Simulation summary

We ran r2SCAN molecular dynamics on the recoil ejection of HfBr from the surface of Br-substituted a-HfO2 that started with 6.7 OH per nm², with 1.7 Br per nm² replacing OH (kick along the outward normal to the group HfBr as a whole, which has 5 Hf-O bonds to the surface and whose Hf lies 2.58 Å below the highest atom, 1.19 nm² cell at 0 K, one trajectory after a recoil of 16.45 eV, the departing fragment being the kicked atoms with any ligands that hung on them, less any that have broken away) (remark: may be off, as the trajectory didn't conserve energy well; a learned potential made the glass) and found that its normal-component kinetic energy of the leaving fragment at 172.28 fs is 1.57 eV, its normal-component kinetic energy of the leaving fragment at 223.28 fs is 1.12 eV, its normal-component kinetic energy of the leaving fragment at 271.28 fs is 1.65 eV and its normal-component kinetic energy of the leaving fragment at 323.1 fs is 0.99 eV.